Computed values

Task: estimate the HSE06-D3(BJ)//r2SCAN+rVV10 result for the reaction OH* + CF3COOH → O2CCF3* + H2O on methyl-terminated amorphous SiO2 with residual OH (2.8 Si-CH3 and 1.4 OH per nm²), a model of SiOCH (1.45 nm² cell) (remark: not checked against measurements; one patch of a glass that a learned potential made; the slab may have a lower form).
Answer: ΔE, separated reactants → adsorbed products -0.33 eV, net reaction energy with reactants and products at infinite separation -0.01 eV and product desorption energy 0.32 eV

Q: What does r2SCAN+rVV10 give for an unsupported 6-cation-layer Hf0.5Zr0.5O2 (110) slab cleaved from the tetragonal P42/nmc phase (indexed on a 3.6 × 3.6 × 5.2 Å cell, Hf and Zr in alternate planes, 1×2 cell, bare, held to its symmetry) (remark: not checked against measurements; keeps its phase only while its symmetry is held; the k-mesh can miss a band edge)?
A: The electron affinity E_vac − E_C (bulk E_C, avg. of both faces) is 3.69 eV.

Q: What does HSE06 on r2SCAN+rVV10 geometries give for an antiparallel bilayer of WSi2N4 on MoSi2N4 in AbBcBbA CbBaBbC stacking (sites lettered from the bottom, anions in capitals, strained to a common lattice) (remark: not checked against measurements)?
A: The calculated energy gap is 2.1 eV.

Q: What does HSE06 give for Ga on Zn's site next to a vacancy of In in InGaZnO4 in P2/m (Ga and Zn ordered in rows, charge -1, spin 1/2, on the In site with 6 O at a mean 2.19 Å, about Cs symmetry, nucleus: Ga with 5 O at 1.87 to 2.17 Å, 3.7 Å from the atom with the most spin, mean of 2 alike) (remark: the isotropic part lacks core polarization)?
A: The Fermi contact term for ⁶⁹Ga is -2.85 MHz and the dipolar hyperfine coupling T(⁶⁹Ga) (A∥ = A_iso + 2T) is 0.38 MHz.

Q: What does PBEsol give for a Li_{Ti} center in C54 TiSi2 in Fddd (remark: not checked against measurements)?
A: The formation energy relative to the unstrained crystal at -1.5% hydrostatic volume strain is 4 meV, the formation energy relative to the unstrained crystal at +1.5% hydrostatic volume strain is -11 meV, the change in defect formation energy at -2% biaxial strain in the (001) plane is -88 meV, the change in defect formation energy at +2% biaxial strain in the (001) plane is 17 meV, the formation energy change ΔE_form (uniaxial stress ∥ [100], -1% strain) is -35 meV and the formation energy change ΔE_form (uniaxial stress ∥ [100], +1% strain) is 26 meV.

Q: What does transition-state theory on optB88-vdW//r2SCAN+rVV10 give for (cyclopentadienyl)tris(dimethylamido)hafnium adsorbed on a full inhibitor layer of pivalic acid (bound by tBuCOOH → C5H9O2* + ½ H2; 3.4 per nm²), less one molecule per cell, on bare copper(111) (1.48 nm² cell, gas at 10 Pa) (remark: not checked against measurements; the inhibitors move aside, over an unknown barrier; with estimated vibrations)?
A: The log10(θ) at adsorption-desorption equilibrium for the intact molecule, 250 °C, reactions ignored is -2.7.

Task: estimate the PBE0-D3(BJ)//ωB97X-D3(BJ) result for the dissociative attachment process e + SeO2Br → Br⁻ + SeO2 in the gas phase (remark: not checked against measurements).
Answer: thermochemical onset at 0 K -2.81 eV

Q: What does LDA on r2SCAN+rVV10 geometries give for La-doped 180° (010) domain wall (La on the Hf site) in the polar orthorhombic Pca2_1 phase of HfO2 (with the tetragonal pattern kept and the polar layers in register, at -1% biaxial strain across the polar axis, charge -1, defect at (0, 0, 0) of the non-polar parent's cell, one defect per 53 Å² of wall, wall moving with oxygen staying in its cation tetrahedron) (remark: not checked against measurements)?
A: The DW migration barrier, defect-free, same wall area is 0.128 eV.